Computed values

Calculations on Zn4RhY (No. 216) with WC yield an atomic volume of 15.2 Å³/atom. Calculations on MgLi2I4 (No. 74) with HSE06 yield an atomic volume of 30.4 Å³/atom. With HSE06, we obtain for Al8Ru2Ni3Rh3 (No. 123) (P4/mmm order with 50% unlike pairs) a density of states within about 0.4 eV of the Fermi energy of 0.242 states/eV per atom. With HSE12s, we obtain for Ga2ZnRh2La3 (No. 44) a density of states within about 0.4 eV of the Fermi energy of 0.619 states/eV per atom. With PET-MAD-S 1.6 (machine-learned potential), we obtain for Mg3BeS4 (No. 215) a Voigt–Reuss–Hill shear modulus of 26.26 GPa, a Young's modulus (Voigt–Reuss–Hill average) of 69.66 GPa, a single-crystal elastic constant C11 of 87.79 GPa, a single-crystal elastic constant C12 of 56.30 GPa, a single-crystal elastic constant C44 of 37.00 GPa and a VRH Poisson's ratio of 0.326. With HSE06, we obtain for CuBaAsF (No. 129) a calculated bandgap energy of 0.00 eV. Calculations on URb2Br6 (No. 225) with PBEsol+U yield a highest spin magnetic moment among all atomic sites of 2.119 μ_B. Calculations on ScCuSeTe (No. 160) (-4.5% uniaxial strain along [11-20], other dimensions held) with r2SCAN yield a mean distance to the closest neighbouring atom of 2.527 angstrom, a shortest Se–neighbor distance in the first coordination shell of 2.494 angstrom and a longest Se–neighbour distance in the first coordination sphere of 2.614 angstrom. With PBEsol, we obtain for Zn3BaSi (No. 129) an atomic volume of 20.4 Å³/atom. Calculations on Ni3Au3Sn2 (Pm) (+1.6% biaxial strain in the (001) plane) with PBEsol yield an atomic volume of 15.5 Å³/atom. Calculations on HgSbP (No. 160) with LDA yield an atomic volume of 23.7 Å³/atom. With PBEsol, we obtain for SnIn2Cu4 (No. 166) a density of states within about 0.2 eV of the Fermi energy of 0.328 states/eV per atom.